When the reaction N-H* + MoO2Cl2 → N-MoO2Cl* + HCl on aminated monoclinic HfO2(001), with 3.8 bridging NH2 and 3.8 bridging OH per nm² (1.06 nm² cell, gas at 10 Pa) is calculated with transition-state theory on r²SCAN+rVV10 (remark: this method missed its lab check on sticking probabilities; a higher saddle may lie on the way; the slab has a lower form), the log10 of the net rate per site in s⁻¹ at 150 °C, for this reaction in the absence of competing ones is 1.2, the log10 of the net rate per site in s⁻¹ at 250 °C, for this reaction in the absence of competing ones is 3.3, the log10 of the net rate per site in s⁻¹ at 350 °C, for this reaction in the absence of competing ones is 4.1 and the log10 of the net rate per site in s⁻¹ at 450 °C, for this reaction in the absence of competing ones is 4.0.
We ran r²SCAN+rVV10 on tricarbonyl(trimethylenemethane)ruthenium adsorbed on a full inhibitor layer of butanoic acid (bound by nPrCOOH → C4H7O2* + ½ H2; 5.6 per nm²) on TiN(100) (clean surface) (lateral cell area: 1.78 nm²) (remark: its electronic state is in doubt) and found that its nearest-neighbour distance from the molecule's O to inhibitor H is 2.52 angstrom, its elevation of the precursor's Ru above the highest non-hydrogen atom of the undisturbed layer is 2.6 angstrom and its Q_Bader(adsorbate) is -0.01 e.